Simulation summary

| Formula | System | Method | Ga–As_LG distance (LG: leaving group) [Å] | new Ga–F bond length [Å] | Angle between the newly formed bond and the leaving-group bond [degrees] |
|---|---|---|---|---|---|
| initial intermediate in aqueous-phase Ga–As bond breaking by HF in the Ga(OH)2(H2O)–AsH2 cluster model of GaAs | 1 further explicit water, etchant at 1 mol/L, a path on which the metal first binds the new group; at this point: with the bond whole and a new group other than water on the metal | B3LYP-D4/C-PCM | 2.420 | 1.841 | 118 |